{"compound": "InAuZr6", "space_group": "Pm-3, No. 200", "system": "(201)-oriented surface", "method": "DFT-r2SCAN", "surface energy σ [J m⁻²]": 1.89}
{"compound": "Li2GeF6", "space_group": "P321, No. 150", "system": "(11-20)-oriented surface", "method": "DFT-r2SCAN", "surface energy σ [J m⁻²]": 0.34}
{"compound": "Hf3Ti2Ge3", "space_group": "P63/mcm", "system": "(10-10) surface", "method": "DFT-PBEsol", "surface energy σ [J m⁻²]": 2.07}
{"compound": "PtNd2O4", "space_group": "I4/mmm, No. 139", "system": "(105)-oriented surface", "method": "DFT-r2SCAN", "surface energy σ [J m⁻²]": 0.95}
{"compound": "Nb25S48", "space_group": "Cm, No. 8", "system": "(100)-oriented surface", "method": "r2SCAN+rVV10", "surface energy σ [J m⁻²]": 0.32}
{"compound": "AuNi4Hf", "space_group": "F-43m, No. 216", "system": "(311)-oriented surface, NM calculation", "method": "DFT-r2SCAN", "surface energy σ [J m⁻²]": 2.41}
{"compound": "Al2AuSc", "space_group": "Cmcm, No. 63", "system": "(112)-oriented surface", "method": "r2SCAN+rVV10", "surface energy σ [J m⁻²]": 1.52}
{"compound": "Ti6N", "space_group": "P-31m, No. 162", "system": "(10-10)-oriented surface", "method": "DFT-r2SCAN", "surface energy σ [J m⁻²]": 1.98}
{"compound": "CdMg2SeS2", "space_group": "Cmc2_1, No. 36", "system": "(110)-oriented surface", "method": "DFT-r2SCAN", "surface energy σ [J m⁻²]": 0.50}
{"compound": "GaMnV6", "space_group": "R-3m, No. 166", "system": "(10-17)-oriented surface", "method": "DFT-r2SCAN", "surface energy σ [J m⁻²]": 2.34}
{"compound": "MgKAsO4", "space_group": "P2_1, No. 4", "system": "(100)-oriented surface", "method": "DFT-r2SCAN", "surface energy σ [J m⁻²]": 0.44}
{"compound": "Cu8HfSn3S12", "space_group": "P1", "system": "(101) surface", "method": "DFT-r2SCAN", "surface energy σ [J m⁻²]": 0.39}